When MoOCl2 adsorbed on Si-terminated Mo5Si3(110) is calculated with r²SCAN+rVV10//rev-vdW-DF2 (remark: the same calculation in rev-vdW-DF2 missed its lab check), the adsorbate binding energy (negative = attractive) is -4.14 eV and the ΔE_form (ref. Mo(s), HCl(g), H₂O(g), H₂(g)) is -3.18 eV.
We ran optB88-vdW//r²SCAN+rVV10 on the reaction [C4H10O3P]* + Mo(cht)(CO)3 → [C4H10O3P]Mo(cht)(CO)2* + CO (Mo(cht)(CO)3 = tricarbonyl(cycloheptatriene)molybdenum) at a full inhibitor layer of butylphosphonic acid (bound by BuPO3H2 + OH* → PC4H10O3* + H2O; 5.4 per nm²) on non-crystalline Al₂O₃ with 7.2 surface OH groups per square nanometer (slab cell with a surface area of 1.11 nm²) (remark: not checked against measurements; a higher saddle may lie on the way; from a constrained structure, not a true saddle; one patch of a glass that a learned potential made; the reference layer relaxed to a lower form; the slab has a lower form) and found that its transition-state energy referenced to the reactants at infinite separation is 1.85 eV and its activation barrier relative to the adsorbed state is 2.81 eV.
We ran ωB97M-V//ωB97X-D3(BJ) on gas-phase fragmentation of the GaH₂(AsH₃)⁻ anion to H⁻ and neutral GaH(AsH₃) (remark: not checked against measurements) and found that its ΔE_diss(0 K) is 2.13 eV.
We ran transition-state theory with Eckart tunneling on ωB97M-V//ωB97X-D3(BJ) on the gas-phase silylation Al(CH3)3 + SiH4 → Al(SiH3)(CH3)2 + CH4 (remark: not checked against measurements) and found that its decadic logarithm of the reaction rate constant in cm³ per molecule per second at 100 °C in the high-pressure limit is -31.7, its decadic logarithm of the reaction rate constant in cm³ per molecule per second at 200 °C in the high-pressure limit is -27.8, its decadic logarithm of the reaction rate constant in cm³ per molecule per second at 300 °C in the high-pressure limit is -25.1 and its decadic logarithm of the reaction rate constant in cm³ per molecule per second at 400 °C in the high-pressure limit is -23.1.
When Ti in place of one Cu atom in the top plane of the Cu(111) surface is calculated with rev-vdW-DF2, the perpendicular height of titanium measured from the outermost atoms of the clean surface is 0.16 Å, the off-site displacement of Ti is 0.16 Å, the d_min(Ti–Cu) is 2.57 Å, the Bader effective charge of Ti is 1.17 e and the maximum host-atom displacement is 0.03 Å.
When the etch step (*O)SiF3 + CF2(g) → SiF3-CF2-*O (CF2 inserting into the Si-O back bond; once the site has reacted with 1 HF) on α-quartz SiO₂(0001) with 9.7 Q2 silanols (OH groups) per nm² (A = 1.44 nm² per surface cell) is calculated with transition-state theory on ωB97M-V//r²SCAN+rVV10 (remark: r2SCAN+rVV10 missed its lab check on barriers; a higher saddle may lie on the way), the log10 of the pseudo-first-order rate constant in s⁻¹ per free site, from the gas at 1 Torr and 25 °C is -23.5, the log10 of the pseudo-first-order rate constant in s⁻¹ per free site, from the gas at 1 Torr and 250 °C is -13.7, the log10 of the pseudo-first-order rate constant in s⁻¹ per free site, from the gas at 1 Torr and 600 °C is -8.4, the log10 k (k in s⁻¹) at 25 °C, starting from the adsorbed state is -18.0, the log10 k (k in s⁻¹) at 250 °C, starting from the adsorbed state is -6.3 and the log10 k (k in s⁻¹) at 600 °C, starting from the adsorbed state is 0.0.
When CH₃C(CH₂)(O)C(CH₂)CH₂ adsorbed on the Ru(101̄1) surface is calculated with RPBE//rev-vdW-DF2 (remark: the same calculation in rev-vdW-DF2 missed its lab check), the formation energy E_f with respect to gaseous CH₄, H₂O and H₂ is 6.60 eV.
We ran r2SCAN on a Zn atom (bonded to 5 O; 3.90 Å from the defect) at an O vacancy (charge 0; the missing O was bonded to 1 In, 1 Ga and 1 Zn; nearest metals Ga at 1.6 Å, Zn at 1.6 Å, In at 2.0 Å, In at 3.5 Å and Ga at 3.6 Å) in amorphous In-Ga-Zn-O (In:Ga:Zn = 2:1:2) (remark: such values missed their lab check; a learned potential made the glass; the sign means little, as η is near 1) and found that its ⁶⁷Zn quadrupole coupling C_Q (eQV_zz/h) is 5.4 MHz and its asymmetry ηQ of the quadrupole coupling tensor is 0.95.
When Mo((CH₃)₃CN)(NH₃)* dissociation to Mo(NH₃)* + (CH₃)₃CN* on β-Mo₂N(001) (Mo/N-terminated) is calculated with rev-vdW-DF2 (remark: this method puts whole depositions too far uphill), the reaction energy E_rxn, non-interacting separate adsorbates is 0.14 eV.
We ran r2SCAN on one excess Cu atom in methyl-terminated silicate glass (SiCOH) having 2 methyl groups per 3 Si atoms (defect charge +1, energetically preferred site of each cell, arithmetic mean over cells) (remark: the glass is a bond-switching model) and found that its QB(Cu) is 0.73 e and its total spin moment of the cell is 0 μ_B.
We ran RPBE on tetragonal CaZn₂Al₂ (space group I4/mmm, #139) (remark: not checked against measurements) and found that its electron-phonon coupling strength λ is 0.340, its transport electron-phonon coupling constant λtr along a is 0.314, its transport electron-phonon coupling constant λtr along c is 0.350 and its logarithmic average phonon frequency ω_log is 17.6 meV.
We ran r²SCAN+rVV10 on GeH4 adsorbed on fluorinated monoclinic HfO2(-111), with 18.3 F per nm² (coverage 0.76 per nm², intact) (remark: the surface is metastable, as it has a lower form) and found that its minimum H-Hf distance between adsorbate H and surface Hf is 2.38 Å and its largest change in Ge–H bond distance upon adsorption is 0.026 Å.
We ran r2SCAN on V_O with H and F added, near the amorphous Al₂O₃/amorphous InGaZnO₄ interface (in the amorphous InGaZnO₄, 0.2 Å away from interface 1) (remark: one site in one model; shallow levels aren't counted) and found that its most stable charge state over the full EF range of the a-InGaZnO₄ bandgap is 2 e.
We ran transition-state theory on r²SCAN-D4//PBE0-D3(BJ) on the gas-phase reaction Cd(NEt2)2 → Cd(NHEt)(NEt2) + C2H4 (remark: not checked against measurements; a lower saddle may have been missed) and found that its log10[k∞(200 °C)/s⁻¹] is -12.7, its log10[k∞(300 °C)/s⁻¹] is -8.1 and its log10[k∞(400 °C)/s⁻¹] is -4.9.
When monoclinic P21/c ZrO₂ doped with 6.25% Ce on the cation sites (on a (001) polar-phase template at -1% epitaxial strain, in its own energetically favored orientation, one Zr₃₀Ce₂O₆₄ quasirandom configuration) is calculated with r²SCAN+rVV10, the Z*(Ce), mean is 5.57 e, the Z*(Zr), mean is 5.34 e and the Z*(O), mean is -2.68 e.
When an O atom (bonded to 3 In and 1 Ga at 1.87 to 2.42 Å) in reduced-density amorphous InGaZnO₄ (ρ = 4.75 g cm⁻³) (melt-quench model no. 1, without defects) is calculated with HSE06 on r²SCAN geometries (remark: such values missed their lab check; a learned potential made the glass), the ¹⁷O quadrupolar coupling constant C_Q is 5.24 MHz.
When a free-standing rutile (P42/mnm) GeO₂(110) slab with 4 cation layers (2×1 slab, coverage of 2 H₂O per 36 Å² on each face) is calculated with one-shot HSE06 on r²SCAN+rVV10 orbitals and geometries (remark: not checked against measurements; sensitive to the arrangement of H), the ionization energy shift with respect to the bare film (referenced to the bulk band edge, average of both faces) is -1.54 eV.
When the (3 2 -1) surface of MoSi2 (C11b structure, unreconstructed, vicinal to (110), lowest-energy edge termination in PBEsol at midway chemical potentials, whose least coordinated atom is Si with 5 neighbours, stoichiometric) is calculated with RPBE on rescaled PBEsol geometries (remark: not checked against measurements), the E_surf is 2.10 J m⁻².
We ran PBE0-D3(BJ)//ωB97X-D3(BJ) on the gas-phase dissociative ionization e⁻ + Ti(O)H → TiO + H⁺ + 2 e⁻ (remark: not checked against measurements) and found that its minimum energy thermochemically required for the reaction at 0 K is 16.02 eV.
When an isolated pair of neutral Ru and Pt atoms (lowest electronic state found, relative to the separate atoms) is calculated with scalar-relativistic PBE0 (remark: not checked against measurements), the pair interaction energy at an interatomic distance of 0.4 Å is 7760.7 eV, the pair interaction energy at an interatomic distance of 0.45 Å is 5386.2 eV, the pair interaction energy at an interatomic distance of 0.5 Å is 3825.6 eV, the pair interaction energy at an interatomic distance of 0.6 Å is 2082.1 eV, the pair interaction energy at an interatomic distance of 0.7 Å is 1198.6 eV and the pair interaction energy at an interatomic distance of 0.8 Å is 699.2 eV.
We ran PBEsol on wurtzite-type Al₀.₈₃Sc₀.₁₇N with yttrium substituted on 2.08% of the cation sites (fully relaxed Al₃₉Sc₈YN₄₈ supercell, one special quasi-random structure) and found that its static dielectric constant perpendicular to c at fixed strain is 9.33 and its ε33^S (static) is 11.77.
When N bound to a monovacancy in cubic Al (space group Fm3̄m, #225) (N coordinated by 4 Al) is calculated with r2SCAN, the lowest of the three local vibrational mode energies of N (host atoms fixed) is 66 meV, the second-lowest of the three local vibrational mode energies of N (host atoms fixed) is 71 meV and the highest vibrational mode energy ħω of N (host atoms fixed) is 79 meV.
We ran LC-ωPBE-D3(BJ)/SMD//B3LYP-D4 on the aqueous-phase reaction in which H₂O₂ oxidizes the Si-H bond of a Si(GeH₃)₃-H cluster used to model SiGe (1 M etchant plus 3 more explicit water molecules, one-step oxidation channel, not the lowest channel identified) (remark: this method missed its lab check) and found that its free energy of activation ΔG_act (25 °C, max. rise from reactants or any prior minimum) is 198.5 kJ mol⁻¹.
We ran PBE0-D3(BJ)//ωB97X-D3(BJ) on the gas-phase DEA channel WO(OH)₂ + e⁻ → WO(OH) + OH⁻ (remark: not checked against measurements) and found that its minimum energy thermochemically required for the reaction at 0 K is 3.50 eV.